CdGeS2 (space group P4/mmm), on the lattice of MgGeS2 | GAM | electronic DOS in a window of about ±0.2 eV centered on the Fermi energy 0.042 states/eV per atom | shear modulus (VRH average) 42.23 GPa | isotropic Young's modulus in the Voigt–Reuss–Hill (VRH) scheme 108.2 GPa | single-crystal elastic constant C11 136.8 GPa | single-crystal elastic constant C12 66.77 GPa | single-crystal elastic constant C13 42.85 GPa
PdNi6Co2In3 (space group P3m1) | PET-OMat-S (machine-learned potential) | formation energy per atom 0.07 eV/atom
PbMn2Cl6 (space group P-31m) | MACE-MPA-0 (machine-learned potential) | formation energy per atom -1.26 eV/atom
Zr2SnSSe5 (space group Cm) | SCAN+rVV10 | formation energy per atom -1.12 eV/atom
Au4Cu3 (space group I4/mmm) | HSE06 (remark: doubtful: it relaxed to a cell whose proportions differ from the given one's by over 8%) | electronic DOS in a window of about ±0.2 eV centered on the Fermi energy 0.222 states/eV per atom
Ag2MoBr6 (space group R-3) | r2SCAN (remark: doubtful: it includes the strain energy of another functional's geometry) | formation energy per atom -0.70 eV/atom
Lu3Pb7 (space group Cmmm) | r2SCAN | θ_D from elastic constants 138.8 K
Ir7Ag (space group Fmm2) | PET-OMat-S (machine-learned potential) | volume per atom 14.9 Å³/atom
AuCuIn2Sn4 (space group P3m1) | BEEF-vdW | formation energy per atom 0.03 eV/atom
SrAg2GeO4 (space group I222) | TPSS | optical reflectance for 589 nm light 16.54 % | refractive index at a wavelength of 589 nm 2.342 | 589 nm extinction coefficient 0.237 | refractive index at a wavelength of 193 nm 1.848 | 193 nm extinction coefficient 0.772
HgGaCl4 (space group P-1), -2.4% uniaxial strain along [100] | HSE06+D3 | volume per atom 28.9 Å³/atom
Co2PtMn (space group Pmmm) | PBEsol+SOC (remark: not the ground state) | magnetic moment 0.81 μB per atom
M'-type lutetium tantalate | PBEsol | electron effective mass 1.85 m_0
LaIrZn (space group P-62m) | PBEsol | volume per atom 20.1 Å³/atom
Y3Lu3Ta2O14 (space group C2) | r2SCAN | volume per atom 13.1 Å³/atom
ScPt2Co (space group P4/mmm) | r2SCAN | magnetic moment 0.42 μB per atom